First-principles data

Calculations on Y3Ni2Cu (P4/mmm) with GGA-PBEsol yield a bulk modulus B of 88 GPa.
Calculations on Si3Ge2Sn (#119) with PET-MAD-S 1.6 (machine-learned potential) yield a bulk modulus B of 71 GPa.
With MACE-MPA-0 (machine-learned potential), we obtain for Mg3CdO4 (#25) a bulk modulus B of 108 GPa.
With MACE-MPA-0 (machine-learned potential), we obtain for MgSc2SnO6 (#146) a bulk modulus B of 153 GPa.
Calculations on YCd2PO6 (#148) with SevenNet-l3i5+D3(BJ) (machine-learned potential) yield a bulk modulus B of 188 GPa.
Calculations on Sr2NF (#166) with DFT-LDA yield a bulk modulus B of 70 GPa.
With rVV10, we obtain for HfSnPtSe5S (P1) a bulk modulus B of 33 GPa.
With SevenNet-0 (machine-learned potential), we obtain for Li5BiF8 (#12) a bulk modulus B of 40 GPa.
Calculations on YCoSi (P4/nmm) with GGA-PBEsol yield a bulk modulus B of 101 GPa.
Calculations on CoGeN2 (#194) with MACE-MPA-0 (machine-learned potential) (remark: doubtful: it relaxed to a cell whose proportions differ from the given one's by over 8%) yield a bulk modulus B of 92 GPa.
With GGA-PBEsol, we obtain for BaCdPt2In (#22) (remark: doubtful: it relaxed to a cell whose proportions differ from the given one's by over 8%) a bulk modulus B of 86 GPa.
Calculations on Nb5Ir (Cmmm) with GGA-PBEsol yield a bulk modulus B of 219 GPa.
With PET-OMat-S (machine-learned potential), we obtain for HfCo2B2 (#139) a bulk modulus B of 246 GPa.
With GGA-PBEsol, we obtain for Mg4SSe2Te (#160) a bulk modulus B of 46 GPa.
With PET-OMat-S (machine-learned potential), we obtain for ScGeSb (#129) a bulk modulus B of 69 GPa.
With HSE06 hybrid DFT, we obtain for TaPt2Ag (#139) a bulk modulus B of 244 GPa.